1. AlMe3 adsorbed on TiN(111), with a full layer of O in the places of the next N, coverage 1.08 per nm², intact: r2SCAN+rVV10 (remark: an idealized termination; at best metastable, as a reacted form is lower in r2SCAN+rVV10; a bond of the surface opens) shortest bond from adsorbate C to surface Ti 2.14 Å, shortest bond from adsorbate Al to surface O 1.89 Å, largest change in Al-C bond length on adsorption 0.333 Å, largest change in C-H bond length on adsorption 0.012 Å
2. an N dangling bond (backed by two Si) with added H near the interface of SiO2 on Si3N4, 0.4 Å into the amorphous Si3N4 from interface 1: HSE06 (remark: one site in one model; a lower structure may be missing; not checked against measurements) passivation reaction energy (negative if exothermic) exchanging atoms with H2 molecules (Fermi level at mid-gap of amorphous Si3N4) -1.30 eV
3. the gas-phase ion-pair formation e⁻ + BCl2(SMe) → BCl(SMe)⁺ + Cl⁻ + e⁻: ωB97M-V//ωB97X-D3(BJ) (remark: not checked against measurements) thermochemical threshold energy at 0 K 8.30 eV
4. Al3V [I4/mmm], vanadium-on-Al antisite, the 2b Al site, D022 structure: PBEsol + defect scattering theory (remark: not checked against measurements; only the initial slope, as a whole at.% may add far less; it's magnetic in only some functionals) residual resistivity in the dilute limit (averaged over directions) 113 μΩ cm per at.%
5. monoclinic Ga2O3, C on the O site, charge +1, spin 1/2, on the O site with 3 Ga at a mean 1.87 Å, about Cs symmetry, nucleus: O with 1 C at 1.45 Å and 2 Ga at 1.99 to 2.00 Å, 1.45 Å from the atom with the most spin: DD-PBE0 on HSE06 geometries (remark: this charge is never the stable one) isotropic ¹⁷O hyperfine coupling a -6.22 MHz, axial ¹⁷O hyperfine coupling b (A∥ = a + 2b) -11.8 MHz, quadrupole coupling eQVzz/h of ¹⁷O -7.43 MHz, net spin on the atom (in its Voronoi cell) 0.063 electrons
6. NH2-terminated α-cristobalite SiO2(101) (4.9 NH2/nm²), band of the symmetric N-H stretch of weakly hydrogen-bonded NH2 bonded to Si (the higher in wavenumber of 2 such; 3 modes per cell) at the reacting site before the step N-H* + HfCl4 → N-HfCl3* + HCl, 1.6 nm² cell: r2SCAN+rVV10 (remark: one of several forms of this termination) mean length of the stretching bonds 1.015 Å, Cartesian force constant between the bond's two atoms (along the bond) 40.7 eV/Å², hydrogen-bond length from H to N 2.47 Å
7. transition state of the gas-phase ligand exchange Si(CH3)3(N(CH3)2) + Zn(C2H5)2 → Si(CH2CH3)(CH3)2(N(CH3)2) + Zn(C2H5)(CH3), singlet path: ωB97X-D3(BJ) magnitude of the imaginary frequency 176 cm-1, N-Zn distance (additional bond between the two reactants) 2.01 Å, N-Zn Mayer bond order (additional bond between the two reactants) 0.49, total Hirshfeld charge on the first reactant's atoms -0.12 e
8. pristine (010) facet of Pnma NiSi (smallest lattice constant b), Cl atom (in Cl4W; bonded to W; one of 2 alike) of reacted WCl6 (split into Cl4W (on Ni and Si) and 2 × Cl (on Si)), coverage 0.89 per nm²: RPBE ΔSCF on r2SCAN+rVV10 geometries (remark: its lab check passed, but had no case like this; the thin slab distorts; the surface is metastable, as it has a lower form; other products may be lower) core-level Cl 2p3/2 binding energy (from the Fermi level, calibrated to one measured line) 198.06 eV
9. the gas-phase dissociation Ru(CO)3(PH3)⁺ → Ru(CO)3⁺ + PH3: ωB97M-V//ωB97X-D3(BJ) (remark: not checked against measurements; far from the other functionals) dissociation energy at 0 K 2.00 eV
10. an isolated pair of neutral C and Ag atoms, lowest electronic state found, relative to the separate atoms: scalar-relativistic LDA (remark: not checked against measurements) interaction energy (1.6 Å apart) -1.510 eV, interaction energy (1.8 Å apart) -2.583 eV
11. Co(SiCl3)(g) + e⁻ → Co(g) + SiCl3⁻(g): ωB97M-V//ωB97X-D3(BJ) (remark: not checked against measurements) thermochemical threshold energy at 0 K -0.17 eV
12. formation of the MoSF⁺/F⁻ ion pair in electron collisions with free MoSF2 molecules: CCSD(T)//ωB97X-D3(BJ) (remark: not checked against measurements; some of this molecule's thresholds have a large triples correction; spin-contaminated) thermochemical threshold energy at 0 K 10.41 eV
13. amorphous Ga-Zn oxide (Ga:Zn = 5:1), Ga atom (bonded to 5 O; 3.15 Å from the defect) at interstitial H (charge +1; as a hydroxyl; nearest metals Zn at 2.4 Å, Ga at 2.6 Å, Ga at 2.6 Å, Zn at 2.8 Å and Zn at 2.8 Å): r2SCAN (remark: such values missed their lab check; a learned potential made the glass) quadrupole coupling C_Q of ⁷¹Ga -16.0 MHz, field-gradient asymmetry η 0.49
14. gas-phase reaction CoCp(CO) + Si(NH2)(OSiH3)3 → CoH(NHSi(OSiH3)3)Cp(CO), second reactant: a molecular model of an amino group on oxide; surface modeled: silicon oxynitride: r2SCAN-D4//ωB97X-D3(BJ) (remark: not checked against measurements) reaction enthalpy at 298 K -9.7 kJ/mol
15. ruthenium adatoms on the (10-15) face of ruthenium, 1.35 nm² cell: RPBE//rev-vdW-DF2 (remark: not checked against measurements) mean formation energy per adsorbate (0.7 per nm², against Ru(s)) 0.36 eV, mean formation energy per adsorbate (5.9 per nm², against Ru(s)) 0.03 eV, mean formation energy per adsorbate (8.9 per nm², against Ru(s)) 0.02 eV, mean formation energy per adsorbate (17.7 per nm², against Ru(s)) 0.02 eV
16. the aqueous equilibrium [Au(H2O)4]³⁺ + NO3⁻ ⇌ [Au(NO3)(H2O)3]²⁺ + H2O, ligand, in any protonation state: nitrate: r2SCAN-D4/SMD//B3LYP-D4 with 12 explicit outer waters (remark: the same calculation in ωB97M-V/SMD missed its lab check; the method's mean absolute error on like measurements is 1.9 log units) log10 of the binding constant at 25 °C 3.0
17. Si-O bond breaking by H2O in the water-solvated Si(OSiH3)2F-OSiH3 cluster model of SiO2, 3 further explicit waters, in pure water, associative path: DLPNO-CCSD(T)/CBS//B3LYP-D4 plus ωB97M-V/SMD solvation (remark: this method missed its lab check; in ωB97M-V/SMD it lies below a neighboring minimum, so is no barrier from that side) Gibbs energy of the third transition state relative to the separated reactants (H transfer, 25 °C) 68.9 kJ/mol
18. tellurium-doped HfO2 in the polar Pca2_1 phase, Te on 12.5% of cation sites, stress-free, one quasi-random Hf28Te4O64 cell: PBEsol mean static permittivity (at fixed strain) 26.4, static permittivity along the long axis a (at fixed strain) 26.5, static permittivity along b (at fixed strain) 28.4, static permittivity along the polar axis c (at fixed strain) 24.4
19. an N vacancy near the interface of Si3N4 on the polar faces of GaN, 1.2 Å into the amorphous Si3N4 from interface 1, the Ga face, (0001), of GaN against Si3N4, at a site bonded to 1 Ga + 2 Si: HSE06 (remark: one site in one model; the glass itself may hold the carrier; this method missed its lab check) transition level above valence band of amorphous Si3N4 (+1/0) 2.22 eV, transition level below conduction band of amorphous Si3N4 (+1/0) 2.23 eV, transition level above valence band of GaN (0/-1) 2.89 eV, transition level below conduction band of GaN (0/-1) 0.32 eV, transition level above valence band of amorphous Si3N4 (0/-1) 2.40 eV, transition level below conduction band of amorphous Si3N4 (0/-1) 2.05 eV
20. β-ZrF4(100) with one added ZrF4 unit, ligand transfer F* + Hacac → acac* + HF, which hands acac to the added Zr atom (originally bonded to 6 F), 1.54 nm² cell: r2SCAN+rVV10 zero-point correction to the adsorption energy before reaction 0.04 eV
21. gaseous Mo(NMe2)⁻, anion of: (dimethylamido)molybdenum: ωB97M-V//ωB97X-D3(BJ) ground-state spin multiplicity 5
22. Ni(111) slab, initially bare, with H surface coverage of 9.6 atoms per square nanometre, 0.62 nm² cell: RPBE//r2SCAN+rVV10 (remark: its electronic state is in doubt; r2SCAN+rVV10 missed its lab check on level shifts) work function 5.01 eV, change in work function from the unmodified surface 0.09 eV
23. gas-phase reaction Ru(guan)2 → Ru(guan) + guan, guan: N,N'-diisopropyl-2-dimethylamidoguanidinato: ωB97M(2)//PBE0-D3(BJ) (remark: not checked against measurements; a ground state's spin is unsure) bond dissociation enthalpy at 298 K 456.3 kJ/mol
24. GaMe3 adsorbed on fluorinated bixbyite In2O3(111), with 10.1 F per nm², coverage 0.56 per nm², reacted: split into GaC2H6 (on F) and CH3 (on In), 1 Ga-C bond opened: r2SCAN+rVV10 (remark: not checked against measurements; one of several forms of this termination; other products may be lower) reactive adsorption energy from the gas (negative if exothermic) -2.47 eV
25. amorphous indium gallium zinc oxide with an atomic ratio of In:Ga:Zn = 5:1:3, Zn atom (neighbours O at 1.98, 1.99 and 1.99 Å; H at 1.63 Å; nearest metal Zn at 2.86 Å; 1.63 Å from the defect) at interstitial H (charge -1; as H on metal; nearest metals Zn at 1.6 Å, Zn at 1.7 Å, Zn at 2.9 Å, In at 2.9 Å and Ga at 3.0 Å): r2SCAN (remark: such values missed their lab check; a learned potential made the glass; usually not the lowest form at this charge) quadrupole coupling C_Q of ⁶⁷Zn -8.2 MHz, field-gradient asymmetry η 0.30
26. methyl-terminated OSG (SiCOH) with Me/Si ≈ 0.67 (Si27C18O45H54 cell), reaction Si-CH3 + HBr → Si-Br + CH4 of one molecule with one Si-CH3 bond, at one 1.85 Å bond picked as typical, with the attacked Si bonded to 3 O and 1 C, and the leaving C to 3 H and 1 Si at angles of 108°, 112° and 113° to the bond: transition-state theory on r2SCAN+rVV10 (remark: not checked against measurements; the glass is a bond-switching model; a higher saddle may lie on the way; no tunnelling or back reaction) log10 of the prefactor in s⁻¹ (including the zero-point term, 900 °C) 12.4
27. β-Si3N4(0001) surface terminated with 6.0 OH nm⁻² and 6.0 NH nm⁻², reaction O-[C3H9Si]* + Hf(NMe2)4 → O-Hf(NMe2)3* + [C3H9Si]NMe2 (Hf(NMe2)4 = tetrakis(dimethylamido)hafnium) at a full inhibitor layer of (dimethylamino)trimethylsilane (bound by SiMe3(NMe2) + H* → SiC3H9* + C2H7N; 2.0 per nm²), less one molecule per cell,, 1.50 nm² cell: rev-vdW-DF2//r2SCAN+rVV10 (remark: not checked against measurements; the slab has a lower form) reaction energy (from the separated reactants to the adsorbed products) -1.01 eV
28. Ni3Si [Pm-3m], Si on Ni's site paired with one Ni vacancy: PBEsol (remark: the same calculation in r2SCAN missed its lab check on diffusion in compounds) effective formation energy (stoichiometric crystal at 300 °C) 2.63 eV
29. aqueous-phase peracetic acid oxidation of the Si-Ge bond in a SiF3-GeH3 cluster representing SiGe, 3 further explicit waters, etchant at 1 mol/L, an alternative to the lowest path found, multistep oxidation: ωB97M-V/SMD//B3LYP-D4 (remark: this method missed its lab check; ωB97M-V's barriers for Ge and SiGe are far above those from measured etch rates) Gibbs energy barrier at 25 °C (largest rise from the reactants or any minimum reached first) 51.6 kJ/mol
30. non-crystalline InGaZnO4 formed by cooling at 270 kelvin per picosecond, Zn atom (bonded to 4 O; 3.71 Å from the defect) at an O vacancy (charge 0; the missing O was bonded to 1 In and 2 Ga; nearest metals Ga at 1.7 Å, In at 2.0 Å, Ga at 2.1 Å, Ga at 3.0 Å and Zn at 3.3 Å): r2SCAN (remark: such values missed their lab check; a learned potential made the glass) quadrupole coupling C_Q of ⁶⁷Zn -17.9 MHz, field-gradient asymmetry η 0.53
31. bare (-111) surface of monoclinic ZrO2, F atom (bonded to Zr of the surface) of reacted XeF2 (split into Xe (on Zr) and 2 × F (on Zr)), coverage 0.75 per nm²: r2SCAN+rVV10 (remark: other products may be lower) bond length F-Zr (to the surface) 1.91 Å, height above the adsorbate-free surface's top heavy atom 1.5 Å
32. gaseous MoF(NH2), name: amidofluoromolybdenum: ωB97M-V//ωB97X-D3(BJ) change in the cation's energy on relaxing from the neutral's geometry -0.28 eV